Formula	Space group	Case	Functional	Remark	Result
hexagonal LaH<sub>3</sub>O<sub>3</sub>	-	neutral V<sub>La</sub>, 28-atom cell	DFT-r2SCAN	-	net μ<sub>spin</sub> per cell 3 μB; maximum local spin moment 0.187 μB
Ta2VMo3	P4/mmm	-	PET-MAD-S 1.6 (machine-learned potential)	-	frequency of the lowest Γ-point optical mode (negative values denote imaginary frequencies) 71.74 cm-1
K<sub>3</sub>TeH	Pm-3m	neutral V<sub>K</sub>, 40-atom cell	DFT-r2SCAN	-	calculated largest eigenvalue gap in the neighborhood of the Fermi level 3.575 eV; calculated ε(lowest unoccupied) − ε(highest occupied) 0.000 eV
(11-20)-oriented NaRhS<sub>2</sub> surface	P-3m1	3.6 Å film	HSE12s	doubtful: it includes the strain energy of another functional's geometry	E<sub>surf</sub> 1.05 J m⁻²